DFT results

r²SCAN run on CuYS₂ (P3m1) finished: net spin moment = 0.00 μB per atom
r2SCAN+rVV10 run on Hf₃Se₂S (P6̄2m) finished: net spin moment = 0.00 μB per atom
r²SCAN run on perovskite GaYO₃ (Pnma) finished: net spin moment = 0.00 μB per atom
r2SCAN+rVV10 run on BeHfAs₂ (P3m1) finished: net spin moment = 0.00 μB per atom
HSE06 run on Sc₃SbSe₆ (C2/m) finished: net spin moment = 0.00 μB per atom
r2SCAN+D4 run on pilsenite (Bi₄Te₃) finished: net spin moment = 0.00 μB per atom
r²SCAN run on BiRbO₂ (C2/c) finished: net spin moment = 0.00 μB per atom
r²SCAN run on GaZr₃O (Cmcm) finished: net spin moment = 0.00 μB per atom
HSE06 run on ZB gallium(III) arsenide finished: net spin moment = 0.00 μB per atom
r2SCANh run on KBiNb4O4F16 (Pnn2) finished: net spin moment = 0.00 μB per atom
r²SCAN run on pyrite-type lead(IV) oxide finished: net spin moment = 0.00 μB per atom
r²SCAN run on Sr4Re6O19 (I23) finished: net spin moment = 0.00 μB per atom
r2SCAN+rVV10 run on K₃O₂I (P4/mmm) finished: net spin moment = 0.00 μB per atom
r²SCAN run on Sr₇BaSi₄O₁₆ (P1) finished: net spin moment = 0.00 μB per atom
r²SCAN run on Hf₂BiLaO₇ (Cc) finished: net spin moment = 0.00 μB per atom
r2SCAN+U run on CaCrP2O7 (P21/c) (remark: the magnetic order is undecided) finished: net spin moment = 0.00 μB per atom
r2SCAN+U run on Mn₂Rb₄Cs₂O₅ (P4₂/mnm) finished: net spin moment = 0.00 μB per atom
r2SCAN+rVV10 run on MgBe4Se4S (R3m) finished: net spin moment = 0.00 μB per atom
r²SCAN run on NaLu3Si2O9 (P21/c) finished: net spin moment = 0.00 μB per atom
r2SCAN+rVV10 run on sodium tetrahydroborate (NaBH₄) (P4₂/nmc) finished: net spin moment = 0.00 μB per atom
r²SCAN run on Ni₂SbAs (P6̄m2) finished: net spin moment = 0.00 μB per atom
r2SCAN+U run on VAl₃O₆ (R3) finished: net spin moment = 0.00 μB per atom
r2SCAN+rVV10 run on AuCuDy₂Sr₂Te₆ (P2₁/m) (remark: 4f moments left out) finished: net spin moment = 0.00 μB per atom
r2SCAN+U run on NiMgO₂ (R3̄m) finished: net spin moment = 0.00 μB per atom